With PET-MAD-S 1.6 (machine-learned potential), we obtain for CsTlI2 in P-3m1 a formation energy of -1.37 eV per atom.
With PBE, we obtain for Ga2InBN4 in Cm (remark: doubtful: it includes the strain energy of another functional's geometry) a formation energy of -0.07 eV per atom.
Calculations on Mn2FeAsO7 in Cm with PBE+U yield a formation energy of -1.78 eV per atom.
Calculations on ZnGeN2 (zinc germanium nitride) in P3m1 with PET-MAD-S 1.6+D3(BJ) (machine-learned potential) yield a formation energy of -0.22 eV per atom.